HSE06 run on rhombohedral InGeSe [R-3m] finished: HSE06 energy gap of a single layer in vacuum = 1.43 eV